Simulation summary

Compound; Space group; Case; Functional; Remark; Result
the reaction CC(O)CHC(CF2)O* → CCCHC(CF2)O* + O* on Al/Cu-terminated θ-CuAl2(101); -; -; optB88-vdW//rev-vdW-DF2; the same calculation in rev-vdW-DF2 missed its lab check; activation barrier from the adsorbed reactant 0.71 eV
amorphous In-Ga-Zn-O (In:Ga:Zn = 3:2:1); -; "O atom (bonded to 2 In and 1 Ga; 3.78 Å from the defect) at an O vacancy (charge 0; the missing O was bonded to 2 In, 1 Ga and 1 Zn; nearest metals In at 1.7 Å, Ga at 1.8 Å, Zn at 2.2 Å, In at 2.4 Å and In at 3.4 Å)"; r²SCAN; "such values missed their lab check; a learned potential made the glass"; "quadrupole coupling C_Q of ¹⁷O 4.85 MHz; field-gradient asymmetry η 0.61"
α-cristobalite SiO2(101) with 4.9 single silanols per nm²; -; band of the antisymmetric C-H stretch of CH3 bonded to In (4 modes per cell) at the reacting site after the step O-SiMe3* + InMe3 → O-InMe2* + SiMe4 (earlier: SiMe3(NMe2) binds at O-H and loses NMe2 as HNMe2), 1.6 nm² cell; rev-vdW-DF2; "such values missed their lab check in r2SCAN+rVV10; the product may have lower forms"; harmonic wavenumber (intensity-weighted mean) 3053 cm-1
F-adsorbed Pd(111) (θ = 30.5 F/nm², initially adsorbate-free surface); -; 0.79 nm² surface cell; r2SCAN+rVV10; "a rebuilt layer, which a real surface needn't reach; from a provisional projection; its electronic state is in doubt; r2SCAN+rVV10's magnetism here may be an artefact"; "mean ICOHP of the intact back bonds to Pd before the modification (lifted surface Pd bonded to 4 F of the added atoms) -0.96 eV; mean ICOHP of the intact back bonds to Pd after the modification (lifted surface Pd bonded to 4 F of the added atoms) -0.60 eV"
reaction SiH4* + F* -> SiH3* + HF* on silicon-terminated ZrSi2(021) (axis order c < a < b); -; -; RPBE//rev-vdW-DF2; only an estimate, as no saddle converged; activation barrier from the separately adsorbed reactants 1.06 eV
one W interstitial in FSG (SiOF) with 7% F; -; averaged over the lowest-energy site in each cell; r²SCAN; "not checked against measurements; the glass is a bond-switching model"; "transition level above valence band (+3/+2) 0.42 eV; transition level above valence band (+2/+1) 2.23 eV; transition level above valence band (+1/0) 3.22 eV"
β-Ga2O3; -; defect pair of Fe on the Ga site and Ge on the Ga site (FeGa–GeGa), charge 0, spin 2, on the Ga site with 4 O at a mean 1.84 Å and the Ga site with 6 O at a mean 2.00 Å, about C1 symmetry, nucleus: O with 2 Ga at 1.81 Å and 1 Fe at 2.00 Å, 2.0 Å from the atom with the most spin; r2SCAN on HSE06 geometries; -; "quadrupole coupling eQVzz/h of ¹⁷O 5.73 MHz; net spin on the atom (in its Voronoi cell) 0.072 electrons"
a-GaZnO (Ga:Zn = 5:1); -; 12 Zn atoms, quenched structure 7, no defects; r²SCAN; "not checked against measurements; a learned potential made the glass"; "mean initial-state Zn 1s binding-energy shift (of the 8 bonded to 4 O, relative to the mean of all) 0.05 eV; mean initial-state Zn 1s binding-energy shift (of the 4 bonded to 5 O, relative to the mean of all) -0.09 eV"
homogeneous gas reaction SiH(CH3)3 + NH2 → Si(CH3)3 + NH3 (abstraction route); -; -; transition-state theory with Eckart tunneling on PW6B95-D3(BJ)//ωB97X-D3(BJ); -; "log10 of the rate constant in cm³ molecule⁻¹ s⁻¹ (100 °C, high-pressure limit) -13.1; log10 of the rate constant in cm³ molecule⁻¹ s⁻¹ (200 °C, high-pressure limit) -12.9; log10 of the rate constant in cm³ molecule⁻¹ s⁻¹ (300 °C, high-pressure limit) -12.7; log10 of the rate constant in cm³ molecule⁻¹ s⁻¹ (400 °C, high-pressure limit) -12.5"
Si-substituted Hf0.25Zr0.75O2 with the tetragonal P42/nmc structure and an Si cation fraction of 3.12%; -; 0 GPa, Zr24Hf7SiO64 quasirandom supercell, single configuration; r2SCAN+rVV10; not checked against measurements; "Hill bulk modulus 188 GPa; Hill shear modulus 55 GPa"
TiSi2; Cmcm; Sn on Si's site, the lowest of the inequivalent sites; optB86b-vdW on r2SCAN geometries; not checked against measurements; solution energy (against bulk Sn and bulk Si) 1.33 eV
F_O in amorphous Ga-Zn oxide (Ga:Zn = 1:1); -; O site with d(O–Ga) = 1.91 Å and d(O–Zn) = 1.98, 2.00, 2.02 Å in the defect-free cell; r²SCAN; "a learned potential made the glass; not checked against measurements; one site in one model"; Fermi level, counted upwards from the conduction band minimum, at which the ion takes two electrons and parts into a neutral O vacancy and a distant ion (charge +1) 0.99 eV
NbAl3; I4/mmm; S migration by the interstitial mechanism, at the highest saddle for diffusion within the (001) plane, S next to 4 Al and 2 Nb, host Al displaced off the lattice sites; r²SCAN; -; "vibrational energy ħω of S in the fixed host (lower of two modes across the path) 39 meV; vibrational energy ħω of S in the fixed host (higher of two modes across the path) 65 meV"
MgO; -; interstitial O (O(i)), spin magnetic moments of 1 and 0 μB in charge states +1 and 0, respectively; r²SCAN; -; "mass-weighted displacement ΔQ between the charge states (+1/0) 1.11 amu^½ Å; largest displacement of an atom between the charge states (+1/0) 0.11 Å"
gas-phase addition Mo((CH3)3CN)2Cl2 + SiH4 → Mo((CH3)3CNH)((CH3)3CN)(SiH3)Cl2; -; -; ωB97X-D3(BJ); -; "H-Si distance (broken bond, in the product) 3.48 Å; H-Si Mayer bond order (broken bond, in the product) 0.00; Mo-Si distance (new bond in the product) 2.52 Å; Mo-Si Mayer bond order (new bond in the product) 0.90; H-N distance (new bond in the product) 1.01 Å; H-N Mayer bond order (new bond in the product) 0.95"
wurtzite-type Al0.86B0.14N(0001) layer contacted on both sides by grounded MoSi2(110) electrodes; -; 8 cation planes thick, ordered alloy with zigzag chains of the rarer cation, tetragonal MoSi2 strained to fit the film, abrupt single-domain model; r2SCAN+rVV10; not checked against measurements; mean out-of-plane polar cation-anion offset in the bulk 0.56 Å
the gas-phase ion-pair formation e⁻ + Co(CO)2(NO)(py) → Co(CO)2(NO)⁻ + pyridine⁺ + e⁻; -; py: pyridine; PBE0-D3(BJ)//ωB97X-D3(BJ); not checked against measurements; thermochemical threshold energy at 0 K 8.30 eV
bare Ru(0001); -; Br atom (bonded to Si) of intact adsorbed SiBr4, coverage 0.99 per nm²; r2SCAN on r2SCAN+rVV10 geometries; at best metastable, as a reacted form is lower; Bader charge of Br (ground state) -0.63 e
interstitial H near the SiO2/Si0.75Ge0.25(110) interface, with the Si0.75Ge0.25 strained to Si; -; 4.3 Å from interface 1 in a-SiO2, bonded to 1 Si for q = +1 and to 1 Si for q = -1; HISS; "one site in one model; its rebonding leaves an atom further out short of a bond; the same calculation in HSE06 missed its lab check"; effective correlation energy U (charge 0) -2.06 eV
OH/H-terminated Si(100)-(2×1) (one of each per dimer, all OH on the same side of the dimer row); -; Ti atom (bonded to 4 O, and to O of the surface) of intact adsorbed Ti(OMe)4, at a coverage of 0.85/nm²; r2SCAN on r2SCAN+rVV10 geometries; "the surface is metastable, as it has a lower form; at best metastable, as a reacted form is lower"; Bader charge of Ti (ground state) 2.25 e
reduced-density amorphous InGaZnO4 (ρ = 5.24 g cm⁻³); -; "In atom (neighbours O at 2.03, 2.03, 2.13, 2.14 and 2.63 Å; nearest metal In at 3.36 Å; 5.6 Å from the defect) at an O vacancy holding one H (charge 0; as H on metal; the missing O was bonded to 2 Ga and 1 Zn; nearest metals Ga at 1.8 Å, Ga at 1.8 Å, In at 3.0 Å, Zn at 3.1 Å and Zn at 4.0 Å)"; LAK on r2SCAN geometries; "not checked against measurements; a learned potential made the glass; the isotropic part lacks core polarization; this form is never the stable one in HSE06"; "isotropic ¹¹⁵In hyperfine coupling 21.6 MHz; principal ¹¹⁵In hyperfine value (smallest in size) 20.2 MHz; principal ¹¹⁵In hyperfine value (middle in size) 21.2 MHz; principal ¹¹⁵In hyperfine value (largest in size) 23.4 MHz"
a-InGaO (In:Ga = 1:2); -; O atom (bonded to 3 Ga at 1.88 to 1.95 Å), quenched structure 3, no defects; r²SCAN; "such values missed their lab check; a learned potential made the glass"; "quadrupole coupling C_Q of ¹⁷O 6.25 MHz; field-gradient asymmetry η 0.22"
cubic BAs; -; Re on the B site (ReB), μi = μi(pure element) for every species; rev-vdW-DF2 with HSE06 band edges; not checked against measurements; "formation energy with Fermi level in mid gap 4.34 eV; most stable charge with Fermi level in mid gap 0.00 e"
Be and Ti co-doped wurtzite GaN (16.7% and 16.7% of cation sites, respectively); -; 0 GPa, one Ga32Be8Ti8N48 quasirandom supercell, spatially uniform +P to −P switching through P6_3/mmc; r2SCAN+rVV10; "this method missed its lab check; real films switch at far lower fields"; "intrinsic coercive field from the path's steepest slope (forward) 25.1 MV/cm; intrinsic coercive field from the path's steepest slope (backward) 25.4 MV/cm"